We ran LAK on r²SCAN geometries on an O atom (bonded to 2 In and 2 Zn; 3.07 Å from the defect) at an O vacancy holding one H (charge +1; as H on metal; the missing O was bonded to 3 In; nearest metals In at 2.1 Å, In at 2.2 Å, In at 2.9 Å, In at 3.5 Å and Zn at 3.6 Å) in indium zinc oxide (amorphous, 1 In per 5 Zn) (remark: such values missed their lab check; a learned potential made the glass) and found that its quadrupole coupling C_Q of ¹⁷O is -3.07 MHz.
We ran ωB97M-V/C-PCM//B3LYP-D4 on the cleavage of the Ge–O bond by aqueous F⁻ in the Ge(OH)3-OGeH3 cluster model of GeO2 (plus 3 explicit H2O, etchant conc. 1 M, proceeding associatively) (remark: this method missed its lab check; the change with temperature is unreliable) and found that its log10 of the Eyring rate per bond in s⁻¹ (80 °C, 1 mol/L of etchant) is 1.7.
When Mg at the Σ = 9 (114)[1-10] symmetric tilt grain boundary in bcc Mo (sitting substitutionally on Mo positions, solute excess counted as 1.19 solute atoms per nm²) is calculated with LAK + Landauer transport (remark: the same calculation in r2SCAN missed its lab check on pure metals' clean boundaries; may not be converged), the specific resistance added to the clean boundary's is 0.010 fΩ m², the specific resistance is 0.968 fΩ m², the mean electron reflection probability is 53.4 % and the Landauer conductance per area is 0.5517 ×10¹⁵ S/m².
We ran HSE06 on an N dangling bond (backed by two Si) with S in place of the N near the interface of Si3N4 on Si(001) (in the amorphous Si3N4, 0.6 Å away from interface 2) (remark: one site in one model; shallow levels aren't counted) and found that its stable charge across the gap of Si is 0.00 e.